{"formula": "GaAu4Ca2Ge3", "sg": "P-4m2", "case": "+1% [001] uniaxial strain", "xc": "r2SCAN", "DOS within ~0.2 eV of EF [states/eV per atom]": 0.387}
{"formula": "Pd2FeMn", "sg": "I4/mmm", "xc": "HSE06", "remark": "not the ground state", "DOS within ~0.2 eV of EF [states/eV per atom]": 0.415, "spin polarization near the Fermi level [%]": -56.75, "C11 [GPa]": 147.2, "C12 [GPa]": 163.3, "C13 [GPa]": 125.3, "C33 [GPa]": 181.2}
{"formula": "Hg3Ni6V2Ta", "sg": "Cmmm", "xc": "PBEsol", "bulk modulus B0 [GPa]": 170}
{"formula": "ZnSnSrSb2", "sg": "Cmc2_1", "xc": "TPSS", "DOS within ~0.2 eV of EF [states/eV per atom]": 0.118}
{"formula": "La4GeZrO10", "sg": "Amm2", "case": "using the La4HfZrO10 cell parameters", "xc": "HSE06", "energy at which optical absorption first reaches 10 per micrometre [eV]": 5.616, "reflectivity R(λ = 589 nm) [%]": 10.09, "refractive index at a wavelength of 589 nm": 1.931, "imaginary refractive index (589 nm)": 0.000, "refractive index at a wavelength of 193 nm": 2.542, "imaginary refractive index (193 nm)": 0.359}
{"formula": "InTi2Hf2", "sg": "Pmmm", "case": "under biaxial strain of +2% in the (001) plane, other dimensions fixed", "xc": "r2SCAN", "remark": "doubtful", "E_strain [meV/atom]": 11.28}
{"formula": "Ru3Ir2Ni2", "sg": "R-3m", "xc": "r2SCAN", "volume [Å^3/atom]": 13.0}
{"formula": "Al3Ga4N4As3", "sg": "Imm2", "xc": "PBEsol", "polycrystalline shear wave velocity [km s⁻¹]": 3.396, "Debye temperature derived from elastic moduli [K]": 457.4}